First-principles data

1. trigonal BaLa2Se3 in P-3m1: r2SCAN+rVV10 volume 30 Å3/atom
2. BaSrCa2Zn2N4 in Amm2: LDA volume 18 Å3/atom
3. hexagonal Ni3Sc2Ti in P63/mmc: PBEsol volume 14 Å3/atom
4. rhombohedral NiPd3Sb8 in R-3: PBEsol volume 22 Å3/atom